Calculations on FeMnSi2 in Fm-3m, #225 with DFT (r2SCAN) yield a closest Fe–Si contact distance of 2.38 Å and a closest Mn–Si contact distance of 2.38 Å.
With DFT (r2SCAN), we obtain for V2Nb2SrO11 in R-3m, #166 a closest V–O contact distance of 1.63 Å, a closest Nb–O contact distance of 1.90 Å and a closest Sr–O contact distance of 2.63 Å.
Calculations on Al2Zn4Ti3 in C2/m, #12 with DFT (r2SCAN) yield a closest Zn–Zn contact distance of 2.41 Å, a closest Zn–Al contact distance of 2.46 Å and a closest Ti–Zn contact distance of 2.83 Å.
With DFT (r2SCAN), we obtain for Ba4Ge5Si2 in P2/m, #10 a closest Si–Si contact distance of 2.36 Å, a closest Ge–Si contact distance of 2.46 Å, a closest Ge–Ge contact distance of 2.57 Å and a closest Ba–Ge contact distance of 3.38 Å.
Calculations on AgTl3K3Br8 in C2/m, #12 with r2SCAN+rVV10 yield a closest Ag–Br contact distance of 2.60 Å, a closest K–Br contact distance of 3.20 Å and a closest Tl–Br contact distance of 3.28 Å.
With DFT (r2SCAN), we obtain for InPt2Pd2 in C2/c, #15 a closest Pt–Pt contact distance of 2.78 Å, a closest Pd–Pt contact distance of 2.79 Å and a closest Pt–In contact distance of 2.81 Å.
With r2SCAN+rVV10, we obtain for P2TeS6 in R3 a closest P–S contact distance of 2.03 Å and a closest Te–S contact distance of 2.69 Å.
With DFT (r2SCAN), we obtain for Al2Hf3 in P42/mnm, #136 a closest Al–Al contact distance of 2.59 Å and a closest Hf–Al contact distance of 2.74 Å.
With DFT (r2SCAN), we obtain for SnRu5Zr2Si2 in P4/mbm, #127 a closest Ru–Si contact distance of 2.34 Å, a closest Ru–Sn contact distance of 2.73 Å and a closest Zr–Si contact distance of 2.79 Å.
Calculations on Ga2Sr in Imma, #74 with DFT (r2SCAN) yield a closest Ga–Ga contact distance of 2.69 Å and a closest Sr–Ga contact distance of 3.17 Å.
With DFT (r2SCAN), we obtain for CuRh3Ni3 in P63/m, #176 a closest Ni–Ni contact distance of 2.48 Å, a closest Ni–Rh contact distance of 2.54 Å and a closest Rh–Cu contact distance of 2.60 Å.
With r2SCAN+rVV10, we obtain for C22H32NiO4P2S4 in P-1 a closest H–C contact distance of 1.08 Å, a closest C–O contact distance of 1.35 Å, a closest C–C contact distance of 1.38 Å, a closest P–O contact distance of 1.59 Å, a closest P–S contact distance of 2.01 Å and a closest Ni–S contact distance of 2.22 Å.